compound & space group & system & theory & remark & result \\
\hline
La-Rh-Cu-In compound La$_3$Rh$_2$CuIn$_3$ & P$\bar{6}$2m & (10$\bar{1}$0) face, thickness t = 13.0 Å & PET-OMAD-S (machine-learned potential) & - & surface formation energy 0.99 J/m^2 \\
Ti-Nb-W-Al compound TiNb$_2$WAl$_{12}$ & Cmm2 & - & BEEF-vdW & - & average DOS within approximately ±0.4 eV of the Fermi level 0.215 states/eV per atom \\
Ta3Nb5 & P4/mmm & - & r2SCAN+D3(BJ)-ATM & doubtful: it includes the strain energy of another functional's geometry & E$_{form}$ 0.00 eV/atom \\
Zr$_4$TaNb$_4$V$_3$N$_4$ & I4mm & - & r2SCAN meta-GGA & - & cell volume per atom 14.5 Å³ per atom \\
Ag-Au-Cu compound Ag$_4$Au$_2$Cu & Immm & - & r2SCAN meta-GGA & doubtful: the cell and its end members may not have kept one structure & energy relative to the composition-weighted average of Ag$_6$Cu and Au$_6$Cu in their Immm forms -36.44 meV per atom \\
Ni2In3Sn & Pn-3m & - & HSE06 hybrid DFT & - & calculated electronic band gap 0.00 eV \\
barium niobium iron oxide (Ba$_3$NbFe$_2$O$_9$) & P$\bar{3}$m1 & - & DFT (PBEsol) & - & elastic stiffness constant C$_{13}$ 85.50 GPa; elastic stiffness constant C$_{33}$ 310.4 GPa; elastic stiffness constant C$_{44}$ 80.14 GPa; largest atomic spin magnetic moment 2.899 Bohr magnetons; polycrystalline Poisson's ratio ν (Hill average) 0.263 \\
barium niobium oxide (BaNbO$_3$) & P6$_3$/mmc & vanadium incorporated on the Nb sublattice, on 1 of 8 sublattice sites & r2SCAN+D3(BJ) & - & ΔE$_{sub}$ -0.33 eV \\
Ta$_2$CN & P$\bar{6}$m2 & - & OFR2 & - & calculated electronic band gap 0.00 eV \\
strontium zinc nitride (Sr$_3$ZnN) & R$\bar{3}$m & Mg incorporated on the Zn sublattice (Mg$_{\mathrm{Zn}}$), on 1 of 7 sublattice sites & r2SCAN meta-GGA & - & average DOS within approximately ±0.4 eV of the Fermi level 0.711 states/eV per atom \\
SrZrO3 & Pmc21 & - & TASK & - & threshold energy for strong absorption (10 per micrometer) 5.429 eV; reflectivity at 589 nm 10.39 %; refractive index at 589 nm 1.952; Im(ñ) at 589 nm 0.000; refractive index at 193 nm 2.482; Im(ñ) at 193 nm 0.523 \\
Ca-Ag-Zn compound CaAgZn$_4$ & F$\bar{4}$3m & Sc incorporated on the Ca sublattice (Sc$_{\mathrm{Ca}}$), on 1 of 4 sublattice sites & optPBE-vdW & doubtful: it includes the strain energy of another functional's geometry & ΔE$_{sub}$ 0.07 eV \\
copper silicide (Cu$_3$Si) & Pmmn & neutral Cu on the Si site (Cu$_{\mathrm{Si}}$), 32-site supercell, μ_Si at the Si-rich limit & r2SCAN meta-GGA & - & energy of formation 0.27 eV \\
CrSeBr & - & S incorporated on the Se sublattice (S$_{\mathrm{Se}}$) in a sheet, on 1 of 12 sublattice sites & r2SCAN+rVV10 & - & IP 6.38 eV \\
ordered FrZn$_{0.5}$Cd$_{0.5}$Sb$_{0.5}$As$_{0.5}$ & Cm & - & HSE06 hybrid DFT & - & energy relative to the composition-weighted average of Fr$_2$ZnCdAs$_2$ and Fr$_2$ZnCdSb$_2$ in their P$\bar{6}$m2 forms 7.303 meV per atom \\
Sc$_4$GeO$_8$ & C2/m & neutral missing O atom (v$_{\mathrm{O}}$) (next to 2 Ge and 1 Sc), 26-atom supercell, elemental reference states & DFT (PBEsol) & - & energy of formation 4.37 eV \\
Pt5Au4 & I4/mmm & neutral Au vacancy, 27-atom cell & MVS & - & average DOS within approximately ±0.4 eV of the Fermi level 0.767 states/eV per atom \\
cadmium cobalt fluoride (CdCo$_2$F$_6$) & P$\bar{3}$1m & (11$\bar{2}$0) face, thickness t = 10.3 Å & HSE06 hybrid DFT & - & total magnetic moment per atom 0.67 μB per atom \\
hafnium titanium carbide (Hf$_2$TiC$_3$) & P$\bar{3}$m1 & neutral missing Hf atom (v$_{\mathrm{Hf}}$) (site 2 of 2), 48-atom supercell, elemental reference states & HSE06 hybrid DFT & doubtful: it includes the strain energy of another functional's geometry & energy of formation 11.05 eV \\
ordered RhIn$_{0.125}$Ga$_{0.125}$Al$_{0.75}$ & I4/mmm & - & r2SCAN meta-GGA & - & mass per unit volume 8.866 g/cm3; mean nearest-neighbour (NN) spacing 2.586 Å; lattice constant a 6.028 Å; unit cell dimension c 12.06 Å; mean interatomic distance between gallium and its 8 nearest neighbouring atoms 2.593 Å; mean interatomic distance between indium and its 8 nearest neighbouring atoms 2.668 Å \\
orthorhombic La$_2$CuO$_4$ & - & Cl incorporated on the O sublattice (Cl$_{\mathrm{O}}$) (6-fold site), on 1 of 16 sublattice sites & DFT (PBEsol) & - & ΔE$_{sub}$ 2.71 eV \\
BaCa2Mg2In2 & R-3m & (11-20) surface, 12.7 Å film & MS-B86bl & - & E$_{vac}$ − E$_F$ 3.21 eV \\
Pt-Pd compound Pt$_8$Pd & I4/mmm & (110) face, thickness t = 17.6 Å & EAM (force field) & - & surface formation energy 2.33 J/m^2 \\
praseodymium bismuth oxide (Pr$_2$BiO$_2$) & I4/mmm & - & BEEF-vdW & - & calculated electronic band gap 0.00 eV \\